- NdAgPb (P63mc), (10-10) surface, ending in half a plane of Nd over AgPb: r²SCAN Δz of surface Nd (positive away from the slab center) -0.47 Å
- rhombohedral La3YO6 (R-3), (14-50) surface plane, top layer O, then LaO: r²SCAN surface energy γ 1.20 J/m^2
- Y3BiO3 (C2/m), Y vacancy, site 4i at 0.13 0 0.9, in the growth that favours it most: r2SCAN with HSE06 band edges (remark: further charges may be stable) formation energy (charge -3, Fermi level at VBM) 1.19 eV
- Ba7CaIr2O12 (R32), (01-12) surface, ending in 2 Ba (out of Ba3Ca) over O, from the bulk band edges: r²SCAN (remark: The ionisation energy lies outside the usual range, so it may be wrong) IP 1.27 eV
- trigonal Hg3O2(SO4) (mercuric subsulfate) (P3121): r2SCAN+rVV10 calculated 1L band gap 1.29 eV, calculated minimum direct band gap of the monolayer 1.91 eV, calculated monolayer bandgap with SOC 1.26 eV
- tetragonal KNaMoO2F4 (P4/nmm), (111) surface plane, top layer O, then MoF3, from the bulk band edges: r²SCAN electron affinity 5.19 eV
- BaGeSi3O9 (P-6c2), O vacancy, site 6k at 0.41 0.26 0.25: DD-RSH-CAM (remark: further charges may be stable) (2+/0) defect level above the top of the valence band 4.32 eV, (2+/0) defect level below the bottom of the conduction band 4.12 eV
- tetragonal BaZrO3 (barium zirconate) (I4/mcm), (100) surface plane, top layer O, then BaZrO, from the bulk band edges: r²SCAN electron affinity 2.54 eV
- GaAlTe3 (Cc), Al vacancy, in the growth that favours it most: r2SCAN+rVV10 with HSE06 band edges (remark: further charges may be stable) formation energy (charge -1, Fermi level at VBM) 1.66 eV, formation energy (charge -2, Fermi level at VBM) 2.67 eV, formation energy (charge -3, Fermi level at VBM) 3.92 eV
- alpha-aluminum oxide, complex formed by Hf replacing Al and Hf replacing Al (Hf_Al–Hf_Al): PBE0 (remark: some electrons of Hf_Al–Hf_Al(-3) may be the host's own; some electrons of Hf_Al(-2) may be the host's own) complex binding energy for (Hf_Al-Hf_Al)^3- from Hf_Al^2- + Hf_Al^- (positive = bound) 1.95 eV
- orthorhombic Co2(SeO3)F2 (Pnma), (001) surface plane, top layer Se, then 2 O (out of O2F2), 2 F (out of O2F2), O and 4 Co, from the bulk band edges: r2SCAN+U IP 6.78 eV
- orthorhombic Cu2MoO4 (Fddd), Ta replacing Mo (Ta_Mo): DD-RSH-CAM (0/−) defect level above the top of the valence band 2.01 eV, (0/−) defect level below the bottom of the conduction band 1.53 eV
- IrTe6Br3 (R-3c), interstitial H: HSE (+/−) defect level above the top of the valence band 1.34 eV, (+/−) defect level below the bottom of the conduction band 0.32 eV
- Rb2SbB3O8 (P21/c), Si on Sb's site: r2SCAN with HSE06 band edges (remark: further charges may be stable) luminescence band width at room temperature for capture of an electron by the defect with charge 0 0.86 eV
- monoclinic zirconium dioxide, complex formed by Nb replacing Zr and Ga replacing Zr (Nb_Zr–Ga_Zr): r²SCAN lowest energy found relative to the nearest-neighbour configuration for defects 4.56 Å apart in charge state 0 0.22 eV
- monoclinic ZnSiAsP (Cc), P vacancy (V_P), in the growth that favours it most: r2SCAN with HSE06 band edges formation energy (charge +2, Fermi level at VBM) 2.12 eV, formation energy (charge +1, Fermi level at VBM) 1.61 eV, formation energy (charge 0, Fermi level at VBM) 2.62 eV, formation energy (charge -1, Fermi level at VBM) 3.54 eV
- monoclinic Mg2CdTe3 (Cc), Te vacancy (V_Te), site 4a at 0.37 0.09 0.12, in the growth that favours it most: r2SCAN+rVV10 with HSE06 band edges (remark: further charges may be stable) E_form (EF at midgap) 2.19 eV
- orthorhombic Ta2Sb2S7 (Imm2), Br replacing S (Br_S), site 4d at 0 0.39 0.58, in the growth that favours it most: r2SCAN+rVV10 with HSE06 band edges (remark: further charges may be stable) formation energy (charge +1, Fermi level at VBM) 0.95 eV, formation energy (charge 0, Fermi level at VBM) 1.59 eV
- orthorhombic CsCdAuS2 (Cmme), (241) surface plane, top layer S, then Cs, from the bulk band edges: HSE IP 5.13 eV
- tetragonal MgIn2SnAs4 (I-42m), (101) surface plane, top layer half a layer of Mg, then As: r2SCAN+rVV10 height of occupied surface states above the valence-band maximum (VBM) 0.47 eV, directionally averaged tensile surface stress 0.3 N/m
- CdTe (F-43m), C migration by the interstitial mechanism, zinc-blende, charge 0, unpaired electrons: 2: r²SCAN (remark: If the spin changes on the way, to 0 unpaired electrons, the barrier in r2SCAN could be as low as 0.78 eV; If the spin changes on the way, to 0 unpaired electrons, the barrier in HSE06 could be as low as 0.80 eV) migration barrier for 3D percolation 0.98 eV
- tetragonal Hf2RuPdBi2 (I-42d), Te replacing Bi (Te_Bi): r2SCAN with HSE06 band edges (remark: further charges may be stable) (+/0) defect level above the top of the valence band 0.55 eV, (+/0) defect level below the bottom of the conduction band 0.00 eV
- NiAs-type magnesium telluride, Li replacing Mg (Li_Mg), in the growth that favours it most: r2SCAN+rVV10 with HSE06 band edges formation energy (charge 0, Fermi level at VBM) 0.78 eV, formation energy (charge -1, Fermi level at VBM) 0.80 eV
- zinc aluminate spinel, In replacing Zn (In_Zn): r2SCAN with HSE06 band edges (remark: further charges may be stable) N_unpaired (q = +1) 0.00, N_unpaired (q = 0) 1